Computed values

With DFT-HSE06, we obtain for Sn$_2$ZrS$_4$Te$_2$ (P3m1, #156) a calculated band gap of 0.00 eV.
With HISS, we obtain for LaLuNb$_2$O$_8$ (Cm, #8) ((001) plane strained biaxially by -2%) a calculated band gap of 5.26 eV.
With SCAN0, we obtain for Mg2GeSiP4 (I-4) (on the lattice of Mg2SnSiP4) a calculated band gap of 3.17 eV.
Calculations on CdAgScTe$_3$ (P1, #1) with DFT-PBEsol yield a calculated band gap of 1.18 eV.
With HSEsol, we obtain for γ′-Co$_4$N a calculated band gap of 0.00 eV.
Calculations on SnGe$_3$ (Pmn2$_1$, #31) with DFT-r2SCAN yield a calculated band gap of 0.00 eV.
Calculations on SrIrNi (Imma, #74) with DFT-HSE06 yield a calculated band gap of 0.00 eV.
With DFT-HSE06, we obtain for ScCuSe$_2$ (R$\bar{3}$m, #166) a calculated band gap of 1.98 eV.
With GFN1-xTB (tight binding), we obtain for HfPt$_4$Se$_9$Te (P3m1, #156) ((0001) plane strained biaxially by +2.4%) (remark: doubtful: it relaxed to a cell whose proportions differ from the given one's by over 8%) a calculated band gap of 0.00 eV.
With MS2, we obtain for Ga$_4$Sb$_3$As (P3m1, #156) a calculated band gap of 0.00 eV. In the lab, GaAs0.25Sb0.75 (alloy, F-43m) shows a band gap of 0.68 eV (polycrystal, 300 K, optical).
Calculations on KGeSb (P3m1) with HSE12 yield a calculated band gap of 0.68 eV.
Calculations on orthorhombic WP (+4.5% biaxial (001) strain at constant perpendicular cell length) with DFT-r2SCAN yield a calculated band gap of 0.00 eV. As measured, unstrained WP (B31, Pnma) has a band gap of 0 eV (a metal, no gap).
Calculations on WPd$_2$ (I4/mmm, #139) with optB88-vdW yield a calculated band gap of 0.00 eV.
Calculations on Zn$_5$S$_2$SeTe$_2$ (Cm, #8) ((001) plane strained biaxially by -1%) with DFT-HSE06 yield a calculated band gap of 1.95 eV.
With MS-PBEl, we obtain for VMoSi$_4$ (C2/m, #12) a calculated band gap of 0.00 eV.
With DFT (LDA), we obtain for 2H-CuAlO$_2$ (P6$_3$/mmc, #194) ((10$\bar{1}$0) plane strained biaxially by +1.6%) a calculated band gap of 1.80 eV.